{"compound": "titanium molybdenum tungsten germanide (TiMo2WGe8)", "space_group": "Pm", "method": "PBEsol", "mean distance from Mo to its 9 nearest neighbours [Å]": 2.669, "mean distance from W to its 9 nearest neighbours [Å]": 2.676}